First-principles data

When As₄Ba₂CdMg₃ (No. 21) is calculated with HSE06+D3, the V/N is 24.3 Å3/atom.

When HfInNb₅Sb (No. 25) is calculated with r2SCAN, the net magnetization is 0.00 μB per atom.

When CaCu₂H₆Na (No. 123) is calculated with r2SCAN, the V/N is 8.9 Å3/atom.

When the (010) F₇HfMnRb surface (No. 63) is calculated with r2SCAN+U, the ionisation energy is 5.52 eV.

We ran r2SCAN on Nb₆PbTaZr₂ (No. 123) and found that its V/N is 19.5 Å3/atom.

We ran r2SCAN on AlB₂GaO₆ (No. 13) and found that its ΔE_f is -2.44 eV per atom.

We ran HSEsol on O₄VW (No. 13) and found that its V/N is 10.8 Å3/atom.

When HNdO₂ (No. 4) is calculated with HSE06 (remark: 4f levels left out), the computed bandgap is 5.49 eV.

When Sr4Al7Ge16 (P-43n) is calculated with r2SCAN, the bulk modulus is 64 GPa.

We ran strained cells' stresses (r2SCAN+rVV10) on Cu₉Sc₅Se₁₂ (No. 157) (temperature: 300, bands: hse06, carriers: electrons, doping: 19) and found that its P-wave modulus M as provided to AMSET is 119 GPa.

When W2CuGa4Al (P-4m2) (gap: HSE06, wavelength: 365, period: 100, width: 30, height: 150) is calculated with r2SCAN, with independent particles, the real part of the film's complex refractive index at 365 nm is 4.05 and the optical constant k of the film at 365 nm is 2.65.

When BCuP₄Si₂ (No. 121) is calculated with DD-r2SCANH with spin-orbit coupling, the E_g^dir − E_g (DD-r2SCANH) is 0.04 eV.

When BBe₉Co₂ (No. 160) is calculated with isotropic Eliashberg theory in r2SCAN, the r2SCAN-based critical temperature within the isotropic Migdal–Eliashberg formalism is 0.0 K.

We ran r2SCAN on the (110) Mg₂O₃V surface (No. 139) and found that its γ_surf is 1.19 J/m^2.

When La₃Mn₄Sn₄Sr (No. 129) is calculated with r2SCAN, the V/N is 26.9 Å3/atom.

We ran r2SCAN, for the best-conducting or the mean polarisation on Mg4Ti2Ta3N9 (C2/m) and found that its energy of the first plasmon for the polarisation of highest conductivity or averaged over polarisations is 2.06 eV.